transition-state theory on HSE06-D3(BJ)//r²SCAN+rVV10 predicts that the reaction N-H* + MoF6 → N-MoF5* + HF (first ligand exchange) on β-Si3N4(0001) with 6.0 surface NH2 and 6.0 surface NH species per square nanometre (in-plane supercell area 1.50 nm²) (remark: r2SCAN+rVV10 missed its lab check on barriers; a lower path may exist) has a log10 of the rate of crossing the barrier in s⁻¹ (from the gas at 1 Torr, per free site, 200 °C) of 0.0, a log10 of the rate of crossing the barrier in s⁻¹ (from the gas at 1 Torr, per free site, 300 °C) of 0.1, a log10 of the rate of crossing the barrier in s⁻¹ (from the gas at 1 Torr, per free site, 400 °C) of 0.2, a log10 of the rate constant of crossing the barrier in s⁻¹ (from the adsorbed state, 100 °C) of -1.1, a log10 of the rate constant of crossing the barrier in s⁻¹ (from the adsorbed state, 200 °C) of 1.8 and a log10 of the rate constant of crossing the barrier in s⁻¹ (from the adsorbed state, 300 °C) of 3.7.
r²SCAN+rVV10 gives wurtzite ZnO with Li on 8.33% of the cation sites and Sc on 8.33% of the cation sites (stress-free, one quasi-random Zn40Li4Sc4O48 cell) (remark: not checked against measurements) a longitudinal sound speed along c at open circuit of 5.74 km/s.
DFT (r2SCAN) gives a Zn atom (bonded to 4 O; 3.63 Å from the defect) at an O vacancy holding one H (charge -1; as H on metal; the missing O was bonded to 2 In, 1 Ga and 1 Zn; nearest metals Zn at 2.1 Å, Ga at 2.2 Å, In at 2.6 Å, Ga at 3.2 Å and In at 3.2 Å) in a-InGaZnO4 at a low density of 4.75 g/cm³ (remark: such values missed their lab check; a learned potential made the glass; it may ionize in a larger cell; metals trap two of the electrons, and in HSE06 such forms are almost never as stable as charge +1; includes a lasting rearrangement of the glass) a quadrupole coupling C_Q of ⁶⁷Zn of 39.5 MHz and a field-gradient asymmetry η of 0.32.
r²SCAN + transition-state theory with r²SCAN vibrations gives atomic Sc adsorbed on the Al-terminated (100) facet of ScAl (structure type CsCl) (unreconstructed surface, lowest-energy termination) (remark: this method missed its lab check on pure metals' adatoms; its lowest form is Sc on Al's site plus Al adatom; uses lower magnetic states in which it wasn't relaxed) a log10 of the defect's own diffusion coefficient in cm²/s at 300 °C of -9.7, a log10 of the surface mass-transport diffusivity δD in cm³/s at 100 °C (stoichiometric crystal) of -29.4, a log10 of the surface mass-transport diffusivity δD in cm³/s at 300 °C (stoichiometric crystal) of -22.5 and a log10 of the surface mass-transport diffusivity δD in cm³/s at 400 °C (stoichiometric crystal) of -20.5.